AM05 predicts that PtAgCu3 (R3m) has a density of states N(E) averaged over approximately E_F ± 0.2 eV of 0.342 states/eV per atom.

r2SCAN predicts that a neutral missing S atom in ordered BeSe0.75S0.25 (P-43m) (periodic cell with 64 atoms) has an average nearest-neighbor outward relaxation at the defect site of -0.079 Å and a largest atomic shift in the host crystal of 0.079 Å.

PBE gives ordered Zn0.75Cd0.25O (P-43m) a G_Hill of 31.99 GPa, a VRH-averaged elastic modulus E of 88.10 GPa, a highest phonon frequency at q = 0 for the cell used in the calculation of 493.2 1/cm, a mixing energy relative to CdO and ZnO in the F-43m structure of 22.46 meV/atom, a Poisson's ratio (Hill) of 0.377 and a polycrystalline longitudinal sound velocity of 5.293 km/s.

PBEsol gives Na2HF (P4/mmm) a calculated band gap of 3.4 eV.